Computed values

Calculations on the etch step (*O)SiF3 + CH3F(g) → *OCH3 + SiF4(g) (CH3F breaking the last Si-O back bond; once the site has reacted with 2 HF) on amorphous SiO2 with 4.1 F per nm² (at the Si that starts bonded to F at 1.56, F at 1.57, F at 1.57 and O at 1.60 Å, whose 1.60 Å bond breaks, 1.45 nm² cell) with r2SCAN+rVV10 (remark: not checked against measurements; one patch of a glass that a learned potential made; one site of one small amorphous model; the surface is metastable, as it has a lower form) yield a pre-reaction adsorption energy (negative = favorable) of -0.35 eV, an energy of reaction for infinitely separated reactants and products of -0.05 eV, a final-state energy relative to the separated reactants (products still adsorbed) of -0.06 eV and a desorption energy E$_{des}$ of the volatile product of 0.01 eV.